Simulation summary

Crystal; Symmetry; Functional; Formation energy [eV per atom]
monoclinic CrMnCsI6; No. 5; r²SCAN+U; -0.8